DFT results

Crystal  Symmetry  Case  experiment  Functional  Remark  Result
RuPdSi4  R-3m  (11-20) surface, 6.1 Å film  -  DFT-PBE  -  mean nearest-neighbor separation 2.419 Å; slab thickness d between the centres of the outermost atoms 4.122 Å; minimum atomic pair distance r_min 2.376 Å
CdCl2-type NiI₂  R3̄m  2D slab, thickness of 3 layers  -  DFT-PBEsol  not the ground state  ionization potential 5.11 eV
8H-SiC  -  phosphorus substituting for carbon (P_C) (site 2 of 4), 3.12% P doping  undoped SiC (8H, P63mc): band gap 2.86 eV (indirect, exciton gap)  hybrid DFT (HSE06)  -  computed width of the largest electronic gap close to EF 1.699 eV; computed energy of the lowest unoccupied state relative to the highest occupied state 0.000 eV
Co₃Cu  Pm3̄m  -  -  DFT-PBE  -  DOS near EF (about ±0.4 eV) 1.123 states/eV per atom; DOS spin polarization near EF -71.78 %; maximum atom-resolved spin moment 1.752 μB; mixing energy relative to Co and Cu in the Fm3̄m structure 112.9 meV/atom